Calculated properties

Within r2SCAN meta-GGA, an extra Ta atom in amorphous SiO2 (charge +3, mean over cells' lowest sites) (remark: a learned potential made the glass) is found to have a Bader charge of Ta of 2.88 e and a total magnetic moment of 0.0 Bohr magnetons.